Q: What does DFT (PBEsol) give for an In-for-Mg substitution (site 2 of 4) in ordered Mg0.875Zn0.125O (R-3m) (4.76% In) (remark: doubtful)?
A: The net spin moment of the cell is 0.119 μB and the largest spin moment on one atom is 0.037 μB.

Task: estimate the DFT (PBEsol) result for LaPbO2Cl (P2_1/m).
Answer: hole mass (harmonic mean over directions) 1.555 m_e, shear modulus (Hill average) 16.27 GPa, Young's modulus (Hill average) 42.82 GPa, Poisson's ratio (Hill average) 0.316 and longitudinal speed of sound in a polycrystal 3.117 km/s

Q: What does hybrid DFT (HSE06) give for the (0 1 0) surface of barium magnesium germanide (Ba3MgGe2) (Ibam) (7.7 Å film)?
A: The theoretical band gap is 0.2 eV.

Q: What does DFT (PBEsol) give for the (1 0 0) surface of Hf5CN4 (C2/m) (13.9 Å film)?
A: The work function is 4.0 eV.

Task: estimate the PBEsol+DMFT result for intermetallic FeRh4 (I4/mmm) (remark: not the ground state).
Answer: largest lasting moment of a d shell in the paramagnet 2.391 μB and largest instantaneous moment of a d shell 2.731 μB

Q: What does MS2 give for a sheet of HfTe2 (R-3m) (2 layers) (remark: doubtful)?
A: The work function is 4.9 eV.

Task: estimate the hybrid DFT (HSE06) result for neutral antisite Se on the Pb sublattice (site 2 of 2) in Pb6SSe3Te2 (C2/m) (36-atom cell).
Answer: mean outward shift of the defect site's first shell of neighbours 0.047 Å and largest shift of a host atom 0.426 Å

Task: estimate the hybrid DFT (HSE06) result for the (11-20) surface of intermetallic NbNi2Al (P6_3/mmc) (10.0 Å film) (remark: doubtful: it includes the strain energy of another functional's geometry).
Answer: surface energy 2.5 J/m2

Task: estimate the PET-OMat-S (machine-learned potential) result for a neutral Ga-on-In antisite (site 2 of 5) in In5GaP2As4 (P3m1) (36-atom cell, from the pure elements).
Answer: formation energy -0.2 eV

Q: What does SevenNet-l3i5 (machine-learned potential) give for dysprosium copper antimonide (DyCuSb2) (P4/nmm)?
A: The bulk modulus is 72 GPa.

Q: What does PET-MAD-S 1.6 (machine-learned potential) give for the (1 0 0) surface of zinc indium tin antimonide (ZnIn2SnSb4) (I-42m) (12.8 Å film)?
A: The surface energy is 0.7 J/m2.

Task: estimate the optB86b-vdW result for the (1 0 0) surface of intermetallic RuRh2Pt (I4/mmm) (3.8 Å film).
Answer: work function 5.5 eV

Task: estimate the hybrid DFT (HSE06) result for a (110) film of TaAu2Cu (about 8 Å thick, with Li for the outermost Au).
Answer: work function 3.3 eV

Task: estimate the PBEsol+D3(BJ) result for Sb substituting for Se in Hg2SeTe (P-4m2) (1 in 8).
Answer: theoretical gap between filled and empty levels 0.000 eV

Task: estimate the HISS+SOC result for the (1 0 0) surface of yttrium antimonide (Y2Sb) (I4/mmm) (4.4 Å film).
Answer: density of states within about 0.2 eV of the Fermi level 1.031 states/eV per atom

Q: What does hybrid DFT (HSE06) give for Mg4MnCd3S4Te4 (Cm)?
A: The formation energy is -1.0 eV/atom.

Task: estimate the r²SCAN+D3(BJ) result for ordered Mg0.5Zn0.5Sn2O3 (Cm).
Answer: volume 17 Å³/atom

Task: estimate the rVV10 result for a Sn-for-In substitution (site 1 of 4) in ordered InSe0.75S0.25 (R3m) (1 in 16).
Answer: substitution energy 1.0 eV

Q: What does DFT (PBEsol) give for intermetallic NbCo2Ni2Ag (Imm2)?
A: The formation energy is -0.1 eV/atom.

Task: estimate the PET-MAD-S 1.6 (machine-learned potential) result for a neutral Si vacancy (next to 2 Ge and 2 Si) in Si3Ge2Sn (I-4m2) (30-atom cell, from the pure elements) (remark: doubtful: a label or description may not fit the structure that was computed).
Answer: formation energy 1.3 eV

Task: estimate the HSE03 result for the (0 1 0) surface of cesium chloride (CsCl2) (C2/m) (7.1 Å film).
Answer: ionization energy 5.7 eV

Task: estimate the hybrid DFT (HSE06) result for a P-for-S substitution (site 3 of 3) in barium titanium sulfide (Ba3Ti2S7) (I4/mmm) (1 in 14).
Answer: theoretical gap between filled and empty levels 0.000 eV

Q: What does hybrid DFT (HSE06) give for Y substituting for Ba in Ba2LaTaO6 (R-3) (25% Y)?
A: The theoretical widest gap near the Fermi level is 4.700 eV and the theoretical gap between filled and empty levels is 0.000 eV.

Q: What does BEEF-vdW give for a neutral O vacancy defect (next to 1 Al) in strontium molybdenum aluminum oxide (Sr4MoAlO8) (Cmmm) (28-atom cell) (remark: doubtful: differences from other cells or methods may come from unequal k-meshes, smearings or other settings)?
A: The largest spin moment on one atom is 1.503 μB.

Q: What does BEEF-vdW give for the (100) surface of HfNbPd (P4/nmm) (5.1 Å film)?
A: The density of states within about 0.2 eV of the Fermi level is 1.086 states/eV per atom.

Task: estimate the r²SCAN+SOC result for a Tl-for-Al substitution in intermetallic BaAl (R-3m) (1 in 14).
Answer: substitution energy -0.3 eV

Q: What does rVV10 give for HgAsP (P3m1)?
A: The density of states within about 0.4 eV of the Fermi level is 0.049 states/eV per atom.

Task: estimate the HISS result for ordered Mg0.25Zn0.75Se0.25Te0.75 (Cm).
Answer: theoretical band gap 2.2 eV

Q: What does DFT (r2SCAN) give for the (1 0 0) surface of intermetallic Zr4Mn (I4/m) (11.7 Å film)?
A: The mean distance to the nearest neighbour is 2.702 Å, the distance between the film's outermost nuclei is 10.74 Å and the shortest distance between two atoms is 2.528 Å.

Task: estimate the PBEsol+SOC result for the (10-10) surface of UHg2 (P6/mmm) (4.4 Å film).
Answer: work function 4.5 eV

Q: What does vdW-DF3-opt1 give for a neutral Cs vacancy defect in Cs2TcBr4I2 (I4/mmm) (36-atom cell) (remark: doubtful: a missing or small moment may come from starting with too little spin, or none)?
A: The density of states within about 0.4 eV of the Fermi level is 0.857 states/eV per atom.

Task: estimate the DFT-LDA result for Ba2GeO2Te2 (P21/m) (remark: doubtful).
Answer: hole mass (harmonic mean over directions) 0.731 m_e